Calculated properties

Sn₃Cu (C2/m, monoclinic) by LDA -> density of states N(E) averaged over approximately EF ± 0.2 eV 0.441 states/eV per atom
In2SbF (P-6m2) by rev-vdW-DF2 -> density of states N(E) averaged over approximately EF ± 0.2 eV 0.413 states/eV per atom
VZr₃C₄ (Pm3̄m, cubic), at the lattice parameters of Zr₃TaC₄ by PBEsol -> density of states N(E) averaged over approximately EF ± 0.2 eV 0.353 states/eV per atom, Hill-averaged shear modulus GH 160.0 GPa, aggregate Young's modulus Y (VRH) 384.3 GPa, c11 445.3 GPa, c12 98.50 GPa, c44 151.6 GPa
Ta₂S₅ (Cmmm, orthorhombic), 1.5 GPa by r²SCAN -> density of states N(E) averaged over approximately EF ± 0.2 eV 0.479 states/eV per atom
CrWN2 (P-6m2) by PBEsol -> density of states N(E) averaged over approximately EF ± 0.2 eV 0.773 states/eV per atom, average electron speed at the Fermi level 3.265 10⁵ m/s, degree of spin polarisation around EF 21.73 %, highest spin magnetic moment among all atomic sites 0.577 μ_B
Nb₃TaC₄ (P3m1, trigonal), at the lattice parameters of TaNb₃N₄ by PBEsol -> density of states N(E) averaged over approximately EF ± 0.2 eV 0.631 states/eV per atom
nickeline (NiAs) by revPBE -> density of states N(E) averaged over approximately EF ± 0.2 eV 0.602 states/eV per atom, average electron speed at the Fermi level 5.227 10⁵ m/s
Sn₂Cu₃Co₃ (Amm2, orthorhombic), under biaxial strain of -4.5% in the (001) plane by PBEsol -> density of states N(E) averaged over approximately EF ± 0.2 eV 0.977 states/eV per atom, degree of spin polarisation around EF -49.43 %, highest spin magnetic moment among all atomic sites 0.862 μ_B, strain energy 48.30 meV atom⁻¹, mean in-plane stress σ∥ (positive = tensile) -12.53 GPa
SnPbAg₂O₄ (P3̄m1, trigonal), 4 GPa by PBEsol -> density of states N(E) averaged over approximately EF ± 0.2 eV 0.311 states/eV per atom
GaBNSb (Pmn2₁, orthorhombic) by WC -> density of states N(E) averaged over approximately EF ± 0.2 eV 0.094 states/eV per atom
B2 RuSc (Pm3̄m, cubic), 4 GPa by TPSS -> density of states N(E) averaged over approximately EF ± 0.2 eV 0.843 states/eV per atom, average electron speed at the Fermi level 5.502 10⁵ m/s
VSe2, sheet, +1% uniaxial strain along a shortest lattice vector by PBE (remark: not the ground state; doubtful) -> density of states N(E) averaged over approximately EF ± 0.2 eV 0.474 states/eV per atom, degree of spin polarisation around EF -13.22 %, highest spin magnetic moment among all atomic sites 0.774 μ_B
SnTaS₂ (P6₃/mmc, hexagonal) by PBEsol -> density of states N(E) averaged over approximately EF ± 0.2 eV 0.330 states/eV per atom
WN (C2/m, monoclinic) by PBEsol -> density of states N(E) averaged over approximately EF ± 0.2 eV 0.200 states/eV per atom, average electron speed at the Fermi level 5.861 10⁵ m/s, relative energy E_rel (reference: P63mc structure) 134.1 meV atom⁻¹
L12 Pt3Ga (Pm-3m), +0.75% uniaxial strain along [111] by PBEsol -> density of states N(E) averaged over approximately EF ± 0.2 eV 0.629 states/eV per atom, average electron speed at the Fermi level 3.526 10⁵ m/s, strain energy 0.745 meV atom⁻¹, uniaxial stress σ (positive in tension) 2.179 GPa
NiPtCoFe₅ (P4/mmm, tetragonal) by PBE -> density of states N(E) averaged over approximately EF ± 0.2 eV 0.990 states/eV per atom, degree of spin polarisation around EF -39.58 %, highest spin magnetic moment among all atomic sites 2.602 μ_B
L10 RhTi, under biaxial strain of -2% in the (110) plane by PBE -> density of states N(E) averaged over approximately EF ± 0.2 eV 1.267 states/eV per atom, average electron speed at the Fermi level 3.487 10⁵ m/s, strain energy 9.199 meV atom⁻¹, mean in-plane stress σ∥ (positive = tensile) -4.900 GPa
AgC₆ (P6/mmm, hexagonal) by r2SCAN+rVV10 -> density of states N(E) averaged over approximately EF ± 0.2 eV 0.126 states/eV per atom
HfN (Fm3̄m, cubic), at the lattice parameters of NbN by PBEsol -> density of states N(E) averaged over approximately EF ± 0.2 eV 0.274 states/eV per atom
NiPt₂Fe (P4/mmm, tetragonal) by r²SCAN -> density of states N(E) averaged over approximately EF ± 0.2 eV 0.947 states/eV per atom, average electron speed at the Fermi level 3.789 10⁵ m/s, degree of spin polarisation around EF -65.76 %, highest spin magnetic moment among all atomic sites 3.262 μ_B
SnTaSe₄ (P2/m, monoclinic) by rev-vdW-DF2 -> density of states N(E) averaged over approximately EF ± 0.2 eV 0.446 states/eV per atom, Hill-averaged shear modulus GH 19.22 GPa, aggregate Young's modulus Y (VRH) 48.26 GPa
B2 AlNi, 1.5 GPa by PBEsol -> density of states N(E) averaged over approximately EF ± 0.2 eV 0.409 states/eV per atom, average electron speed at the Fermi level 7.067 10⁵ m/s
Nb₂Ta₂CN₃ (P3m1, trigonal) by PW91 -> density of states N(E) averaged over approximately EF ± 0.2 eV 0.265 states/eV per atom
NiPtLuSi₂ (I4mm, tetragonal) by LDA -> density of states N(E) averaged over approximately EF ± 0.2 eV 0.404 states/eV per atom